Calculated properties

[DFT-LDA] triclinic Nb2MoWS6Se2 (No. 1), (001) biaxial strain, ε∥ = -3%, ε⊥ = 0 (remark: doubtful: the cells may differ in a second way, such as a distortion that only some of them made, so their differences needn't come from the stated change): D(E) averaged from about 0.4 eV below to about 0.4 eV above EF = 0.501 states/eV per atom
[HSE06 hybrid DFT] tetragonal NiPdAuZn3 (No. 139), biaxially strained by -0.75% in the (110) plane: D(E) averaged from about 0.4 eV below to about 0.4 eV above EF = 0.240 states/eV per atom, strain energy per atom = 0.990 meV atom⁻¹, mean in-plane normal stress in the tension-positive convention = -1.259 GPa
[rev-vdW-DF2] orthorhombic ZrMo3S8 (No. 44) (remark: doubtful: the average over energy may be far from the value at the Fermi level itself, and can even change the other way): D(E) averaged from about 0.4 eV below to about 0.4 eV above EF = 0.311 states/eV per atom
[WC] orthorhombic Ir2Pb (No. 62): D(E) averaged from about 0.4 eV below to about 0.4 eV above EF = 0.710 states/eV per atom